First-principles data

When a sheet of beta-GaSe in P63/mmc (2 layers) is calculated with PBE+D3(BJ), the conduction band minimum below the vacuum level is 3.94 eV. When GaSe (phase not stated) is measured, the electron affinity is 3.35 eV.